Simulation summary

Within DFT (LDA), a neutral cadmium monovacancy (site 3 of 5) in Cd<sub>5</sub>Zn<sub>2</sub>S<sub>7</sub> [Cm] (28-atom host supercell, chemical potentials taken from the elemental phases) (remark: doubtful: it includes the strain energy of another functional's geometry) is found to have a formation energy of 4.09 eV.

Within EAM (force field), Ni2CuAl2 [R3m] (remark: doubtful: it relaxed to a cell whose proportions differ from the given one's by over 8%) is found to have a lowest optical phonon at the zone centre (negative if imaginary) of 48.37 cm⁻¹.

A neutral silicon monovacancy (site 1 of 2) in MgRh<sub>2</sub>Zn<sub>3</sub>Si<sub>2</sub> [P3m1] (32-atom simulation cell) was studied in DFT-r2SCAN, where its largest shift of a host atom equals 0.097 Å.

Within vdW-DF-cx, the (010) surface of MoRuAl4 [Cmmm] (4.2 Å film) (remark: doubtful: it includes the strain energy of another functional's geometry) is found to have a surface energy of 1.60 J/m².